| compound | space group | case | method | result |
|---|---|---|---|---|
| CaZrIr2(1 1 0) surface | P4/mmm | t_film = 6.8 Å | r2SCAN meta-GGA | electron work function 3.8 eV |
| CdHg4Te5 | I-4m2 | - | GGA-PBEsol | bulk modulus B 42 GPa |
| ZnSnO3 | R3m | sheet, 2 layers | r2SCAN+D3(BJ) | cleavage energy Ecl 0.6 J m⁻² |
| Co8Ge5Si3 | R3 | - | r2SCAN meta-GGA | length of lattice vector a 6.359 Å; lattice constant c 15.67 Å |